Crystal	Symmetry	System	Theory	Remark	Result
amorphous In-Zn oxide (In:Zn = 1:5)	-	O atom (bonded to 1 In and 3 Zn at 1.96 to 2.12 Å), defect-free, quenched sample 6	LAK on r2SCAN geometries	such values missed their lab check; a learned potential made the glass; the sign means little, as η is near 1	electric quadrupole coupling constant C_Q of the O-17 nucleus -1.04 MHz
V_Si defect near SiO2-covered Si(001) (model 3)	-	4.9 Å into the Si from interface 1, at a site bonded to 4 Si	HSE	one site in one model; a nearby site is lower; a lower state of another sort isn't counted; a broken-symmetry spin state; this method missed its lab check	unrelaxed charge transition level (0 → -1, initial-state geometry) with respect to the valence band top of Si 0.86 eV; Franck-Condon shift in the final state of the 0 → -1 charge transition 0.20 eV; unrelaxed charge transition level (-1 → 0, initial-state geometry) with respect to the valence band top of Si 0.48 eV; Franck-Condon shift in the final state of the -1 → 0 charge transition 0.18 eV; 1D configuration coordinate offset ΔQ, charge states 0/-1 1.9 amu^½ Å
SiMe3(NMe2) adsorbed on bare GaP(110)	-	coverage 0.80 per nm², intact	r2SCAN+rVV10	this method missed its lab check	E_ads (negative for stable adsorption) -1.11 eV
Si–H bond cleavage in SiH2(OH)-H by OH⁻ in aqueous solution	-	3 further explicit waters, etchant at 1 mol/L, associative path	ωB97M-V/C-PCM//B3LYP-D4	this method missed its lab check	ΔG(separated reactants → reactant complex) at 25 °C -16.2 kJ mol⁻¹; ΔG‡(TS1) vs. separated reactants (Si–O formation + H transfer, 25 °C) 34.2 kJ mol⁻¹; Gibbs free energy of the first intermediate (adduct) relative to the separated reactants at 25 °C 7.6 kJ mol⁻¹; ΔG(isolated reactants → transition state 2) for cleavage of the Si–H bond at 25 °C 40.5 kJ mol⁻¹; free energy of intermediate 2, with the bond cleaved and a new group on the centre, relative to the isolated reactants at 25 °C 6.9 kJ mol⁻¹; ΔG‡ for H transfer via TS3 measured from the separated reactants at 25 °C 11.7 kJ mol⁻¹
diamond cubic Si	-	nickel interstitial adjacent to indium at a substitutional site (Ni_i–In_Si), charge 0, spin 1/2, about Cs symmetry	DD-PBE0 on HSE06 geometries	-	integrated spin density summed over all In sites 0.10 electrons; integrated spin density summed over all Ni sites 0.24 electrons; integrated spin density summed over all Si sites 0.66 electrons
β-ZrF4(100) with one ZrF4 adunit	-	reaction Zr* + F* + HI(g) → ZrI* + HF(g) at the added Zr atom (originally bonded to 6 F), 1.54 nm² cell	ωB97M-V//r2SCAN+rVV10	not checked against measurements	reaction energy ΔE for taking up the ligand 0.40 eV
α-cristobalite SiO2(101) with 4.9 single silanols per nm²	-	reaction O-W(NtBu)2(NMe2)* + NH3 → O-W(NtBu)(NH2)(NHtBu)(NMe2)* (addition across a double bond; following O-H* + W(NtBu)2(NMe2)2 → O-W(NtBu)2(NMe2)* + HNMe2; the grafted W is bonded to one O of the surface), 1.63 nm² cell	HSE06-D3(BJ)//r2SCAN+rVV10	-	calculated E_gap (thin slab, incl. surface states, before reaction) 5.08 eV; energy of the slab's highest occupied state with respect to vacuum prior to reaction -6.15 eV; vacuum-referenced LUMO level of the slab prior to the reaction -1.07 eV; calculated band gap of the thin slab at the transition state (surface states included) 4.50 eV; calculated band gap E_g of the thin slab with its surface states in the product-adsorbed configuration 4.57 eV
one N atom on free-standing graphene with a two-atom vacancy	-	-	r2SCAN+rVV10	r2SCAN+rVV10 missed the one such barrier measured; the atom falls into the opening, which then holds it; a hop in from further out wasn't calculated; leaving the opening costs more	penetration barrier through the sheet from the landing site 0.00 eV
wurtzite ZnO	-	zinc-site lithium adjacent to zinc-site lithium (LiZn–LiZn), charge -1, spin 1/2, about C1 symmetry, nucleus: O with 3 Zn at 1.93 to 1.94 Å and 1 Li at 1.95 Å, 3.0 Å from the atom with the most spin	HSE	-	principal component of A(¹⁷O) with the smallest absolute value -0.51 MHz; ¹⁷O A-tensor eigenvalue of intermediate magnitude -0.68 MHz; ¹⁷O principal hyperfine coupling constant (largest in magnitude) -18.9 MHz; core-polarization contribution to the ¹⁷O isotropic hyperfine coupling constant 5.02 MHz
thermal ALD of Ir on Ir(211) from Ir(EtCp)(chd), then O2, then H2	-	doses: 10 Pa for 2 s then 100 Pa for 10 s then 100 Pa for 10 s, with 5 s purges, chd: 1,3-cyclohexadiene	a mean-field microkinetic model on rev-vdW-DF2 (worse than guessing on published processes)	this model missed its lab check; every site acts as a step edge in the model; the precursor already loosens a ligand as it lands; the model has no sink for the precursor's carbon, so any that stays limits growth; no growth of Ir; that may be false, as this functional puts deposition too far uphill; a gap in growth may be false, as a full layer can jam in the model	net number of Ir atoms deposited per unit area per cycle at 100 °C 0.023 atoms/nm²; net number of Ir atoms deposited per unit area per cycle at 200 °C 0.083 atoms/nm²
InGaZnO4	P2/m	Sn on In's site next to W on In's site, with its cations ordered, on the In site with 6 O neighbours at a mean 2.19 Å and the In site with 6 O neighbours at a mean 2.19 Å, net spin 1 μB at charge +3 and 2 μB at charge +2, in a metastable form at charge +2	HSE	the pair isn't bound at some charges; from an extrapolated curve; such values missed their lab check	Franck–Condon shift d_FC in charge state +2, from the geometry of charge state +3 0.99 eV; HR factor, q = +2, starting at the q = +3 geometry 22
otherwise H-covered 4H-SiC(11-20)	-	band of the Si-H stretch of SiH bonded to three C (the higher in wavenumber of 2 such; 2 modes per cell) beside the reacting site before the step SiH4(g) → SiH3* + H* (at two bonded surface atoms (bare Si and bare C)), 1.1 nm² cell	GGA-PBEsol	-	intensity-weighted harmonic frequency ΣI_iω_i/ΣI_i 2127 cm-1
a-In-Ga-O (cation ratio In:Ga = 1:5)	-	O atom (bonded to 4 Ga at 1.86 to 2.14 Å), defect-free, quenched sample 8	LAK on r2SCAN geometries	such values missed their lab check; a learned potential made the glass	electric quadrupole coupling constant C_Q of the O-17 nucleus 2.47 MHz
reaction Rh(MeCp)(chd)(g) + 12 H2O(g) → Rh(s) + C6H6(g) + 6 CO2(g) + 33/2 H2(g)	-	chd: 1,3-cyclohexadiene	optB88-vdW//rev-vdW-DF2	this method missed its lab check, putting depositions too far uphill	ZPE-uncorrected reaction energy (electronic energies only) 4.41 eV; free energy change of the reaction at 200 °C, 1 bar of each gas -3.99 eV; free energy change of the reaction at 300 °C, 1 bar of each gas -5.13 eV; free energy change of the reaction at 400 °C, 1 bar of each gas -6.32 eV
β-Si3N4(0001) surface with 6.0 NH2 and 6.0 NH groups per nm²	-	F atom (in ClF, which has no bond to the surface; bonded to Cl; accepting an H bond from N) of reacted ClF3 (split into ClF2 (with no bond to the surface) and F (on N)), coverage 0.67 per nm²	r2SCAN ΔSCF on r2SCAN+rVV10 geometries	not checked against measurements; other products may be lower	initial-state part of the F 1s BE shift, referenced to F bonded to Cl in gaseous ClF3, mean over 3 such atoms -3.14 eV
wurtzite AlN	P63mc, #186	aluminum-site technetium (TcAl), net spin 1 μB at charge +1 and 0 μB at charge 0	HISS	such values missed their lab check	vertical optical emission energy, conduction band to defect, charge +1 before capture 2.67 eV; vertical absorption energy for exciting an electron from the defect at charge 0 to the conduction band 4.15 eV; E_em for hole capture at q = 0 (vertical, if radiative) 2.47 eV; Franck-Condon photoionization energy for hole release from charge +1 3.95 eV
near-interface Ti_In plus H in an a-HfO2/a-In2O3 stack	-	3.0 Å into the amorphous In2O3 from interface 1	HISS	one site in one model; its depth differs with its charge; not checked against measurements	binding energy of H relative to a free H atom (positive if bound), Fermi level at the VBM of amorphous In2O3 5.94 eV; E_bind of H (isolated-atom reference, positive = stable against loss of the atom), E_F at mid-gap of amorphous In2O3 4.46 eV
reaction Hf(NH2)Cp2Cl2* → Hf(NH2)Cp2Cl* + Cl* on Hf/N-terminated HfN(100)	-	-	rev-vdW-DF2	this method puts whole depositions too far uphill; an adsorbate's ring lies on the surface, and has nearly left its metal	reaction energy E_rxn, non-interacting separate adsorbates -0.80 eV
hydroxylated α-Al2O3(0001), with 15.3 bridging OH per nm²	-	band of the antisymmetric C-H stretch of CH2 bonded to two C (mixed with the antisymmetric C-H stretch of CH2 bonded to C and Si; antisymmetric C-H stretch of CH3 bonded to C; one mode per cell) at the reacting site after the step O-H* + Si(nPr)Cl3 → O-Si(nPr)Cl2* + HCl, 1.4 nm² cell	GGA-PBEsol	the product may have lower forms	mean internuclear distance r of the bonds taking part in the stretch 1.105 Å
In vacancy near the HfO2/InAs(001) interface with In termination	-	6.7 Å into the InAs from interface 2, the lower cation-terminated (001) face of InAs against HfO2, at a site bonded to 4 As	HISS	one site in one model; a metastable level in HSE06; a broken-symmetry spin state; the same calculation in HSE06 missed its lab check	-1/-2 trap level above the InAs valence band edge 0.41 eV
the reaction Ni(CH2CHCH2)Cp(g) → Ni(s) + CpH(g) + 1/3 CH3CHCH2(g) + C2H2(g)	-	-	rev-vdW-DF2	this method missed its lab check, putting depositions too far uphill	ZPE-uncorrected reaction energy (electronic energies only) 1.64 eV; free energy change of the reaction at 200 °C, 1 bar of each gas 0.51 eV; free energy change of the reaction at 300 °C, 1 bar of each gas 0.30 eV; free energy change of the reaction at 400 °C, 1 bar of each gas 0.09 eV
cubic (zinc-blende) ZnS(110) with H2S adsorbed two-thirds molecularly and one-third dissociatively as SH and H, at one molecule per surface Zn site	-	band of the symmetric Si-C stretch of CH3 bonded to Si (one mode per cell) at the reacting site after the step S-H* + SiMe3(NMe2) → S-SiMe3* + HNMe2, 1.2 nm² cell	rev-vdW-DF2	not checked against measurements; the product may have lower forms	infrared intensity per cell for polarization perpendicular to the surface 7.1 km/mol
amorphous HfO2 on an amorphous InGaZn4O7 substrate	-	O vacancy with 2 N in place of 2 O beside it (charge +6; 1.3 Å into the amorphous InGaZn4O7 from the interface; nearest its centre are N at 1.5 Å, N at 1.9 Å and O at 1.9 Å) in a stack	PBEsol on HSE06 geometries	atoms' shifts narrowly missed their lab check; one small model of the interface; includes a wider rearrangement of the stack; an unsure alignment; atoms move off their sites; the defect has rebonded away from its first site	initial-state ΔBE(Zn 2p) due to the defect (single atom, lower ΔBE of 2 site types 2.9 Å from defect center) 0.10 eV; defect-induced chemical shift of the zinc 2p binding energy (initial state, one atom, higher-valued of 2 environments at 2.9 Å from the defect centre) 0.44 eV; defect-induced initial-state O 1s core-level shift for one atom 3.0 Å from the defect center 0.98 eV; defect-induced initial-state O 1s core-level shift for one atom 3.1 Å from the defect center 0.08 eV; defect-induced initial-state O 1s core-level shift for one atom 3.2 Å from the defect center 1.31 eV; initial-state ΔBE(Zn 2p) due to the defect (avg. of 2 atoms, 3.5 Å from defect center) 0.29 eV
cubic AlSc	Pm-3m, #221	unsupported Ø 0.6 nm nanowire with [100] axial orientation, made, 5 atoms per repeat, as Al3Sc2	PBEsol on rescaled r2SCAN geometries	functionals differ widely on its moments	max. site magnetic moment 0.05 μ_B; minimum atomic magnetic moment m_min (negative when opposite to the largest moment) 0.00 μ_B; sum of local magnetic moments per 5-atom cell 0.11 μ_B